We ran DFT (PBE) on WPt$_3$ (I4/mmm) ((001) biaxial strain, ε = -2.25%) and found that its lowest q = 0 optical phonon frequency ν$_{opt}$ (minus sign if imaginary) is 108.6 cm⁻¹.
When ferroelectric LiTaO$_3$ (R3c) (+1.5% [11$\bar{2}$0] uniaxial strain) is calculated with DFT (PBE), the lowest q = 0 optical phonon frequency ν$_{opt}$ (minus sign if imaginary) is 130.9 cm⁻¹.
We ran GFN1-xTB (tight binding) on In2Al5P7 (R3m) and found that its lowest q = 0 optical phonon frequency ν$_{opt}$ (minus sign if imaginary) is 32.65 cm⁻¹.
We ran MEAM (force field) on MnFeNi$_6$ (Fm$\bar{3}$m) and found that its lowest q = 0 optical phonon frequency ν$_{opt}$ (minus sign if imaginary) is 134.7 cm⁻¹.
When PbTe (P6$_3$/mmc) (-4.5% (0001) biaxial strain, out-of-plane dimension fixed) is calculated with CHGNet 0.3.0 (machine-learned potential), the lowest q = 0 optical phonon frequency ν$_{opt}$ (minus sign if imaginary) is 31.38 cm⁻¹.
We ran MACE-MPA-0 (machine-learned potential) on ordered YTa$_{0.5}$Nb$_{0.5}$O$_4$ (C2) and found that its lowest q = 0 optical phonon frequency ν$_{opt}$ (minus sign if imaginary) is 110.5 cm⁻¹.
When ordered In$_{0.5}$Ga$_{0.5}$N (R3m) is calculated with GFN1-xTB (tight binding), the lowest q = 0 optical phonon frequency ν$_{opt}$ (minus sign if imaginary) is 77.29 cm⁻¹.
When BaBeSe2 (P3m1) is calculated with PET-OMat-S+D3(BJ) (machine-learned potential), the lowest q = 0 optical phonon frequency ν$_{opt}$ (minus sign if imaginary) is 19.11 cm⁻¹.